According to r²SCAN+rVV10, H atom adsorbed on the clean Re(0001) surface (coverage 0.95 per nm²) has a d_min(H_ads-Re_surf) of 1.94 Å.